First-principles data

Sn₅SSe₃Te (R3m, No. 160), P = 3 GPa by DFT (PBEsol) => volumetric strain -4.832 %
SnGeSe₂ (Pmmm, No. 47) by PET-OMAD-S (machine-learned potential) => average volume per atom 23.9 Å³ per atom
RbHfBr₃ (P6₃/mmc, No. 194) by MN15-L => DOS within ~0.2 eV of E_F 0.450 states/eV per atom
Pd₁₂AuSn₃ (P4/mmm, No. 123), -2% strain applied along the [001] axis by SOGGA => DOS within ~0.4 eV of E_F 0.707 states/eV per atom, E_strain 1.904 meV per atom, axial stress under uniaxial loading (tensile positive) -1.843 GPa